{"compound": "reaction RuOBr3(g) + e⁻ → RuOBr2⁺(g) + Br⁻(g) + e⁻", "method": "ωB97M-V//ωB97X-D3(BJ)", "remark": "not checked against measurements", "thermodynamic energy threshold E_thr at 0 K [eV]": 8.05}
{"compound": "the gas-phase dissociative electron attachment e⁻ + SiF3(NEtMe) → SiF3 + NEtMe⁻", "method": "CCSD(T)//ωB97X-D3(BJ)", "remark": "not checked against measurements", "thermodynamic energy threshold E_thr at 0 K [eV]": 3.96}
{"compound": "gas-phase dissociative ionization e⁻ + SnCp(OH) → Sn(OH) + Cp⁺ + 2 e⁻", "method": "ωB97M-V//ωB97X-D3(BJ)", "remark": "not checked against measurements", "thermodynamic energy threshold E_thr at 0 K [eV]": 10.96}
{"compound": "gas-phase dissociative ionization e⁻ + GeCl3(OSiMe3) → GeCl3⁺ + OSiMe3 + 2 e⁻", "method": "B2GP-PLYP-D3(BJ)//ωB97X-D3(BJ)", "remark": "not checked against measurements", "thermodynamic energy threshold E_thr at 0 K [eV]": 13.02}
{"compound": "fragmentation of a free MnBr molecule into atomic manganese and the Br⁻ anion upon electron capture", "method": "CCSD(T)//ωB97X-D3(BJ)", "remark": "not checked against measurements", "thermodynamic energy threshold E_thr at 0 K [eV]": -0.39}
{"compound": "the gas-phase dissociative ionization e⁻ + PbBr2 → PbBr⁺ + Br + 2 e⁻", "method": "r2SCAN-D4//ωB97X-D3(BJ)", "remark": "not checked against measurements", "thermodynamic energy threshold E_thr at 0 K [eV]": 10.35}
{"compound": "gas-phase dissociative ionization e⁻ + SnMeF2 → SnF2 + CH3⁺ + 2 e⁻", "method": "CCSD(T)//ωB97X-D3(BJ)", "remark": "not checked against measurements", "thermodynamic energy threshold E_thr at 0 K [eV]": 10.52}
{"compound": "the gas-phase dissociative electron attachment e⁻ + Ta(CH2Ph)Cl4 → TaCl4 + CH2Ph⁻", "method": "r2SCAN-D4//ωB97X-D3(BJ)", "remark": "not checked against measurements", "thermodynamic energy threshold E_thr at 0 K [eV]": 1.10}
{"compound": "gas-phase dissociative ionization e⁻ + AlMe2(CF3) → AlMe(CF3) + CH3⁺ + 2 e⁻", "method": "PBE0-D3(BJ)//ωB97X-D3(BJ)", "remark": "not checked against measurements", "thermodynamic energy threshold E_thr at 0 K [eV]": 13.41}
{"compound": "reaction PH(NH2)(g) + e⁻ → P(NH2)⁺(g) + H⁻(g) + e⁻", "method": "CCSD(T)//ωB97X-D3(BJ)", "remark": "not checked against measurements; a structure keeps a stray imaginary mode", "thermodynamic energy threshold E_thr at 0 K [eV]": 9.97}
{"compound": "the gas-phase dissociative ionization e⁻ + ReO2H → Re(O)H⁺ + O + 2 e⁻", "method": "B2GP-PLYP-D3(BJ)//ωB97X-D3(BJ)", "remark": "not checked against measurements; a ground state's spin is unsure", "thermodynamic energy threshold E_thr at 0 K [eV]": 15.32}
{"compound": "gas-phase dissociative electron attachment e⁻ + AlMe(SiH3) → Al(SiH3)⁻ + CH3", "method": "r2SCAN-D4//ωB97X-D3(BJ)", "remark": "not checked against measurements", "thermodynamic energy threshold E_thr at 0 K [eV]": 1.28}
{"compound": "dissociative electron ionisation of an isolated AgS molecule into Ag⁺, neutral S and 2 outgoing electrons", "method": "ωB97M-V//ωB97X-D3(BJ)", "remark": "not checked against measurements", "thermodynamic energy threshold E_thr at 0 K [eV]": 9.68}
{"compound": "gas-phase dissociative ionization e⁻ + MgCl(OSiMe3) → Mg(OSiMe3)⁺ (rearranged) + Cl + 2 e⁻", "method": "PBE0-D3(BJ)//ωB97X-D3(BJ)", "remark": "not checked against measurements", "thermodynamic energy threshold E_thr at 0 K [eV]": 11.72}
{"compound": "gas-phase dissociative ionization e⁻ + CH2OMe → CH3OCH + H⁺ + 2 e⁻", "system": "parent molecule: methoxymethyl radical", "method": "r2SCAN-D4//ωB97X-D3(BJ)", "remark": "not checked against measurements", "thermodynamic energy threshold E_thr at 0 K [eV]": 17.30}
{"compound": "gas-phase dissociative ionization e⁻ + tBuF → CH3CFCH3⁺ + CH3 + 2 e⁻", "system": "parent molecule: tert-butyl fluoride", "method": "ωB97M-V//ωB97X-D3(BJ)", "thermodynamic energy threshold E_thr at 0 K [eV]": 10.80}
{"compound": "OH⁻ + Co DEA channel of gaseous Co(OH)", "method": "B2GP-PLYP-D3(BJ)//ωB97X-D3(BJ)", "remark": "not checked against measurements", "thermodynamic energy threshold E_thr at 0 K [eV]": 1.41}
{"compound": "the gas-phase dissociative electron attachment e⁻ + Rh(C5Me5)(C2H4) → Rh(C5Me5)⁻ + C2H4", "method": "PBE0-D3(BJ)//ωB97X-D3(BJ)", "remark": "not checked against measurements", "thermodynamic energy threshold E_thr at 0 K [eV]": 1.50}
{"compound": "gas-phase dissociative ionization e⁻ + Sn(NHMe)(NEtMe) → Sn(NEtMe)⁺ + NHMe + 2 e⁻", "method": "B2GP-PLYP-D3(BJ)//ωB97X-D3(BJ)", "remark": "not checked against measurements", "thermodynamic energy threshold E_thr at 0 K [eV]": 8.96}
{"compound": "dissociative electron attachment to gas-phase CH2SiH3 yielding SiH2CH2⁻ + H", "system": "parent molecule: silylmethyl radical", "method": "CCSD(T)//ωB97X-D3(BJ)", "remark": "not checked against measurements", "thermodynamic energy threshold E_thr at 0 K [eV]": 2.25}
{"compound": "gas-phase dissociative ionization e⁻ + Sb(OMe)3 → Sb(OMe)2 + OCH3⁺ (rearranged) + 2 e⁻", "method": "B2GP-PLYP-D3(BJ)//ωB97X-D3(BJ)", "remark": "not checked against measurements", "thermodynamic energy threshold E_thr at 0 K [eV]": 10.42}
{"compound": "electron-induced cleavage of a free W(CO)5(OH2) molecule into neutral W(CO)4(OH2), the CO⁺ fragment ion and 2 outgoing electrons", "method": "B2GP-PLYP-D3(BJ)//ωB97X-D3(BJ)", "remark": "not checked against measurements", "thermodynamic energy threshold E_thr at 0 K [eV]": 15.77}
{"compound": "RuO + Br⁺ + 2e⁻ channel in the electron ionization of gas-phase RuOBr", "method": "CCSD(T)//ωB97X-D3(BJ)", "remark": "not checked against measurements; some of this molecule's thresholds have a large triples correction; a ground state's spin is unsure", "thermodynamic energy threshold E_thr at 0 K [eV]": 14.76}
{"compound": "the gas-phase ion-pair formation e⁻ + Mo(NCMe)2 → Mo(NCMe)⁻ + MeCN⁺ + e⁻", "system": "NCMe: acetonitrile", "method": "B2GP-PLYP-D3(BJ)//ωB97X-D3(BJ)", "remark": "not checked against measurements; a ground state's spin is unsure", "thermodynamic energy threshold E_thr at 0 K [eV]": 11.95}